Calculations on Mo substituting for Ta in KTaO3 (space group Pm-3m) (1 in 8) with BEEF-vdW (remark: doubtful) yield a total spin moment per cell of 0.332 Bohr magnetons and a maximum local spin moment of 0.226 Bohr magnetons.
With HLE17, we obtain for a Pt-on-Ta substitution in Ta<sub>2</sub>O<sub>5</sub> (tantalum(V) oxide) (space group Pmmn) (Pt doping level: 25%) (remark: doubtful: the moment doesn't fit the electron count, so bands are partly filled on this k-mesh) a total spin moment per cell of 1.286 Bohr magnetons and a maximum local spin moment of 0.630 Bohr magnetons.
With r2SCAN+rVV10, we obtain for an In-on-Mo substitution in CrMoO<sub>6</sub>V<sub>2</sub> (space group R3) (substitution level 1/4) (remark: not the ground state; doubtful) a total spin moment per cell of 19 Bohr magnetons and a maximum local spin moment of 2.496 Bohr magnetons.
Calculations on a neutral In-on-P antisite (site 1 of 3) in In5AlP4Sb2 (space group Pmm2) (24-atom cell) with r2SCAN+D3(BJ) (remark: doubtful) yield a total spin moment per cell of 0.224 Bohr magnetons and a maximum local spin moment of 0.028 Bohr magnetons.
With r2SCAN+rVV10, we obtain for a Cl-on-Te substitution (site 2 of 6) in Be<sub>3</sub>CdTe<sub>6</sub>Zn<sub>2</sub> (space group P3m1) (substitution level 1/24) (remark: doubtful: the moment doesn't fit the electron count, so bands are partly filled on this k-mesh) a total spin moment per cell of 0.556 Bohr magnetons and a maximum local spin moment of 0.055 Bohr magnetons.
With PBEsol+SOC, we obtain for neutral interstitial O in CrFLi<sub>2</sub>O<sub>2</sub> (space group P-3m1) (supercell size: 24 atoms) (remark: not the ground state) a total spin moment per cell of 12 Bohr magnetons, a maximum local spin moment of 2.804 Bohr magnetons and a largest orbital moment magnitude on any atom of 0.029 Bohr magnetons.
With HSE12s, we obtain for a Ta-on-Nb substitution (site 2 of 2) in MoNb<sub>2</sub>Se<sub>4</sub>Te<sub>2</sub> (space group P3m1) (Ta doping level: 25%) (remark: doubtful: the cells may be in different spin or electronic states, so their differences needn't come from the stated change) a total spin moment per cell of 1.978 Bohr magnetons and a maximum local spin moment of 0.756 Bohr magnetons.
With DD-r2SCANH, we obtain for a Bi-on-Te substitution in Li<sub>8</sub>N<sub>2</sub>Te (space group I4<sub>1</sub>md) (substitution level 1/4) (remark: doubtful) a total spin moment per cell of 1 Bohr magnetons.
Calculations on Pb substituting for Bi (site 1 of 2) in MgBiO3 (space group R3) (25% Pb) with LAK yield a total spin moment per cell of 1 Bohr magnetons and a maximum local spin moment of 0.186 Bohr magnetons.
With DFT-HSE06, we obtain for an As-on-Si substitution (site 1 of 4) in ordered Ge<sub>0.75</sub>Si<sub>0.25</sub> (space group P3m1) (substitution level 1/12) (remark: doubtful) a total spin moment per cell of 1 Bohr magnetons.
Calculations on a neutral V interstitial in KVS2O8 (space group R-3) (36-atom cell) with r2SCAN+D3(BJ) yield a total spin moment per cell of 11 Bohr magnetons and a maximum local spin moment of 2.269 Bohr magnetons.
With LAK, we obtain for P substituting for O (site 2 of 3) in Pb3Hf2SnO9 (space group P3m1) (1 in 18) (remark: doubtful) a total spin moment per cell of 0.500 Bohr magnetons and a maximum local spin moment of 0.156 Bohr magnetons.
Calculations on a neutral Cs vacancy defect (16-fold site) in BiCs<sub>4</sub>Cu<sub>2</sub>Sb (space group Amm2) (supercell size: 32 atoms) with DFT-PBEsol (remark: doubtful) yield a total spin moment per cell of 0.222 Bohr magnetons and a maximum local spin moment of 0.030 Bohr magnetons.
With rVV10, we obtain for a F-on-O substitution in FeC<sub>6</sub>N<sub>6</sub>H<sub>8</sub>O<sub>2</sub> (space group C2/m) (substitution level 1/4) a total spin moment per cell of 7 Bohr magnetons and a maximum local spin moment of 3.328 Bohr magnetons.
Calculations on Sn substituting for P in BaFe2P2O8 (space group R-3) (25% Sn) with LDA+U yield a total spin moment per cell of 17 Bohr magnetons and a maximum local spin moment of 4.114 Bohr magnetons.
With HSE12s, we obtain for Sn substituting for Al (site 1 of 4) in NiCu5Al4 (space group P3m1) (8.33% Sn) (remark: doubtful) a total spin moment per cell of 3.996 Bohr magnetons.
With DFT (LDA), we obtain for a neutral S-on-Sb antisite in SbSBr (space group Pnma) (24-atom cell) (remark: doubtful: the moment doesn't fit the electron count, so bands are partly filled on this k-mesh) a total spin moment per cell of 0.784 Bohr magnetons and a maximum local spin moment of 0.235 Bohr magnetons.
With WC, we obtain for a W-on-Nb substitution in LiNbO<sub>6</sub>Sc<sub>2</sub> (space group R3) (substitution level 1/4) a total spin moment per cell of 1 Bohr magnetons.
Calculations on a neutral Ge vacancy defect (site 1 of 2) in Ge<sub>5</sub>N<sub>8</sub>Zr (space group I-4) (supercell size: 28 atoms) with DFT-PBEsol yield a total spin moment per cell of 4 Bohr magnetons and a maximum local spin moment of 0.611 Bohr magnetons.
With r2SCAN+rVV10, we obtain for Sb substituting for Ru in RuAl2 (space group I4/mmm) (1 in 9) (remark: doubtful) a total spin moment per cell of 0.002 Bohr magnetons and a maximum local spin moment of 0.001 Bohr magnetons.
Calculations on neutral H in an interstitial position in AgF<sub>6</sub>V (space group C2/m) (supercell size: 32 atoms) with DFT-PBEsol yield a total spin moment per cell of 1 Bohr magnetons and a maximum local spin moment of 0.454 Bohr magnetons.
With DFT-PBEsol, we obtain for a neutral Cs vacancy defect in Br<sub>5</sub>Cs<sub>2</sub>FRe (space group I4mm) (supercell size: 36 atoms) (remark: not the ground state) a total spin moment per cell of 11 Bohr magnetons and a maximum local spin moment of 1.367 Bohr magnetons.
Calculations on an Ag-on-Ti substitution in Ruddlesden-Popper distrontium titanate (substitution level 1/5) with DFT-PBEsol yield a total spin moment per cell of 1 Bohr magnetons and a maximum local spin moment of 0.353 Bohr magnetons.
Calculations on a Ga-on-vanadium substitution in LuVO<sub>4</sub> (lutetium vanadate) (space group C2/c) (substitution level 1/4) with vdW-DF-cx yield a total spin moment per cell of 1.999 Bohr magnetons and a maximum local spin moment of 0.501 Bohr magnetons.